At the HISS level, a Ge monovacancy in the vicinity of the Si0.75Ge0.25(110)/SiO2 interface with Si0.75Ge0.25 epitaxially strained to Si (at a depth of 2.9 Å in the Si0.75Ge0.25 from interface 1, with 1 Ge + 3 Si as nearest neighbors) (remark: one site in one model; shallow levels aren't counted) shows an equilibrium trap charge state with the Fermi level at Ev of Si0.75Ge0.25 of 0.00 e and a stable charge state for the Fermi level at the Si0.75Ge0.25 conduction band minimum of -2 e.
According to HSE06, the P_Si substitutional defect near the interface of HfO2/SiO2-capped Si0.75Ge0.25(001) strained to Si (2.1 Å from interface 1 into the Si0.75Ge0.25, whose upper (001) face abuts SiO2) (remark: one site in one model; shallow levels aren't counted; includes a wider rearrangement of the stack) has an equilibrium trap charge state with the Fermi level at Ev of Si0.75Ge0.25 of 1 e and a stable charge state for the Fermi level at the Si0.75Ge0.25 conduction band minimum of 0.00 e.